* an N dangling bond (backed by three Ga) with S in place of the N near the interface of Al2SiO5 on GaN(0001), 1.2 Å into the GaN from interface 2, the N face, (000-1), of GaN against Al2SiO5: DFT-HSE06 (remark: one site in one model; not checked against measurements) passivation reaction energy (negative if exothermic) exchanging atoms with orthorhombic S8 and N2 molecules (Fermi level at mid-gap of GaN) -1.92 eV